Simulation summary

According to PET-OMat-S (machine-learned potential), Be4FePb in F-43m has a B_0 of 136 GPa.
At the r²SCAN level, CoCdO₂ in P4/mmm shows a B_0 of 163 GPa.
According to r²SCAN, KFeTa2O6 in Fm-3m (remark: not the ground state) has a B_0 of 227 GPa.
According to MACE-MPA-0 (machine-learned potential), BiInHg₂Sr in C2/m has a B_0 of 32 GPa.
According to rev-vdW-DF2, PtHf₃S₇Se in P3m1 has a B_0 of 41 GPa.
At the MACE-MPA-0 (machine-learned potential) level, SnAg₂BeTe₄ in Ama2 shows a B_0 of 39 GPa.
At the GGA-PBEsol level, Pb₅Ba in P6/mmm shows a B_0 of 38 GPa.
According to DFT-LDA, Ir₃V in Pm3̄m (at 2 GPa) has a B_0 of 382 GPa.